Simulation summary

GaSe(1L)/Al2Se3(1L) stack (polar Al2Se3, α-In2Se3 prototype), cells: 1×1 on 1×1, strained to fit: polar layer, polar-layer dipole: away from GaSe, contact side: sixfold (CN = 6) by rev-vdW-DF2 (remark: not checked against measurements) → valence band edge of GaSe relative to the vacuum below the polar layer -4.171 eV, conduction band offset (GaSe's edge minus the polar layer's) 0.853 eV, conduction band edge of GaSe relative to the vacuum below the polar layer -2.409 eV